PET-OMAD-S (machine-learned potential) gives SrCaAgBi in F-43m, cubic a Hill-averaged shear modulus G<sub>H</sub> of 20.47 GPa, a Young's modulus (Voigt–Reuss–Hill average) of 51.65 GPa, a second-order elastic constant C<sub>11</sub> of 66.84 GPa, a second-order elastic constant C<sub>12</sub> of 20.71 GPa, a second-order elastic constant C<sub>44</sub> of 18.91 GPa and a Poisson's ratio (Voigt–Reuss–Hill average) of 0.262.

rVV10 predicts that Li<sub>2</sub>ReBr<sub>4</sub>Cl<sub>2</sub> in P-1, triclinic (remark: not the ground state) has a Hill-averaged shear modulus G<sub>H</sub> of 9.97 GPa, a Young's modulus (Voigt–Reuss–Hill average) of 25.44 GPa, a highest zone-center phonon frequency of the computed cell of 294.6 cm⁻¹, a maximum local spin moment of 2.013 Bohr magnetons, a mixing energy relative to Li<sub>2</sub>ReCl<sub>6</sub> and Li<sub>2</sub>ReBr<sub>6</sub> in the R-3 structure of 3.643 meV atom⁻¹ and a Poisson's ratio (Voigt–Reuss–Hill average) of 0.275.

PET-OMat-S (machine-learned potential) gives Zr<sub>3</sub>InN in Pm-3m, cubic a Hill-averaged shear modulus G<sub>H</sub> of 31.34 GPa, a Young's modulus (Voigt–Reuss–Hill average) of 87.28 GPa, a second-order elastic constant C<sub>11</sub> of 170.4 GPa, a second-order elastic constant C<sub>12</sub> of 117.6 GPa, a second-order elastic constant C<sub>44</sub> of 35.13 GPa and a Poisson's ratio (Voigt–Reuss–Hill average) of 0.392.

rigid-ion Morse (force field) predicts that Sr<sub>4</sub>CaO<sub>5</sub> in I4/m, tetragonal has a Hill-averaged shear modulus G<sub>H</sub> of 44.96 GPa, a Young's modulus (Voigt–Reuss–Hill average) of 114.1 GPa, a second-order elastic constant C<sub>11</sub> of 167.6 GPa, a second-order elastic constant C<sub>12</sub> of 48.16 GPa, a second-order elastic constant C<sub>13</sub> of 31.17 GPa and a second-order elastic constant C<sub>33</sub> of 182.4 GPa.

HISS+SOC gives SrAg<sub>2</sub>Te<sub>2</sub> in P-3m1, trigonal (remark: doubtful: the cell is unstable against strain in DFT) a Hill-averaged shear modulus G<sub>H</sub> of 11.43 GPa, a Young's modulus (Voigt–Reuss–Hill average) of 31.45 GPa, a second-order elastic constant C<sub>11</sub> of 69.12 GPa, a second-order elastic constant C<sub>12</sub> of 29.94 GPa, a second-order elastic constant C<sub>13</sub> of 28.35 GPa and a second-order elastic constant C<sub>33</sub> of 67.19 GPa.

GGA-PBEsol predicts that Na<sub>2</sub>HgBr<sub>3</sub>Cl in Amm2, orthorhombic has a Hill-averaged shear modulus G<sub>H</sub> of 7.97 GPa, a Young's modulus (Voigt–Reuss–Hill average) of 20.28 GPa, a highest zone-center phonon frequency of the computed cell of 197.7 cm⁻¹, a mixing energy relative to Na<sub>2</sub>HgBr<sub>4</sub> and Na<sub>2</sub>HgCl<sub>4</sub> in the Cmmm structure of 5.099 meV atom⁻¹, a Poisson's ratio (Voigt–Reuss–Hill average) of 0.272 and a polycrystalline longitudinal elastic wave velocity v<sub>l</sub> of 2.418 km/s.

PET-OMat-S (machine-learned potential) predicts that Ba<sub>2</sub>Ca<sub>2</sub>BiTe<sub>2</sub>Br in I4/mmm, tetragonal has a Hill-averaged shear modulus G<sub>H</sub> of 15.67 GPa, a Young's modulus (Voigt–Reuss–Hill average) of 39.19 GPa, a second-order elastic constant C<sub>11</sub> of 67.22 GPa, a second-order elastic constant C<sub>12</sub> of 10.80 GPa, a second-order elastic constant C<sub>13</sub> of 8.28 GPa and a second-order elastic constant C<sub>33</sub> of 49.29 GPa.

PET-MAD-S 1.6 (machine-learned potential) predicts that RbMgP in P4/nmm has a Hill-averaged shear modulus G<sub>H</sub> of 21.26 GPa, a Young's modulus (Voigt–Reuss–Hill average) of 51.24 GPa, a second-order elastic constant C<sub>11</sub> of 75.80 GPa, a second-order elastic constant C<sub>12</sub> of 6.64 GPa, a second-order elastic constant C<sub>13</sub> of 16.30 GPa and a second-order elastic constant C<sub>33</sub> of 38.56 GPa.

PET-OMat-S (machine-learned potential) predicts that K<sub>2</sub>Na<sub>2</sub>ZrS<sub>3</sub>Se in Cm, monoclinic has a Hill-averaged shear modulus G<sub>H</sub> of 5.61 GPa, a Young's modulus (Voigt–Reuss–Hill average) of 15.01 GPa, a Poisson's ratio (Voigt–Reuss–Hill average) of 0.339, a polycrystalline longitudinal elastic wave velocity v<sub>l</sub> of 3.393 km/s, a polycrystalline transverse sound velocity of 1.675 km/s and a θ<sub>D</sub> from the mean sound velocity of 169.4 K.

PET-OMat-S (machine-learned potential) predicts that Cu<sub>2</sub>CdZnO<sub>4</sub> in I-42m, tetragonal has a Hill-averaged shear modulus G<sub>H</sub> of 42.12 GPa, a Young's modulus (Voigt–Reuss–Hill average) of 113.8 GPa, a second-order elastic constant C<sub>11</sub> of 269.8 GPa, a second-order elastic constant C<sub>12</sub> of 122.4 GPa, a second-order elastic constant C<sub>13</sub> of 61.51 GPa and a second-order elastic constant C<sub>33</sub> of 171.3 GPa.

GGA-PBEsol gives Al<sub>7</sub>P<sub>2</sub>As<sub>4</sub>Sb in R3m, rhombohedral a Hill-averaged shear modulus G<sub>H</sub> of 39.00 GPa, a Young's modulus (Voigt–Reuss–Hill average) of 99.13 GPa, a second-order elastic constant C<sub>11</sub> of 131.3 GPa, a second-order elastic constant C<sub>12</sub> of 45.76 GPa and a second-order elastic constant C<sub>13</sub> of 38.32 GPa.

PET-MAD-S 1.6 (machine-learned potential) predicts that Cs<sub>2</sub>SrI<sub>3</sub>Cl in Immm, orthorhombic has a Hill-averaged shear modulus G<sub>H</sub> of 5.61 GPa, a Young's modulus (Voigt–Reuss–Hill average) of 14.53 GPa, a Poisson's ratio (Voigt–Reuss–Hill average) of 0.296, a polycrystalline longitudinal elastic wave velocity v<sub>l</sub> of 2.317 km/s, a polycrystalline transverse sound velocity of 1.248 km/s and a θ<sub>D</sub> from the mean sound velocity of 112.0 K.